At the r2SCAN+U level, Rh4FeCu3O9 (space group No. 12) shows an atomic volume of 11.5 A^3/atom.

At the r2SCAN level, RuNbS4 (space group No. 12) shows an E_f of -0.90 eV/atom.

According to r2SCAN, ThCr2Si2-type Ni2LaAs2 has an atomic volume of 17.4 A^3/atom.

At the r2SCAN level, Ga18FeNb4Mg (space group No. 65) shows an atomic volume of 15.8 A^3/atom.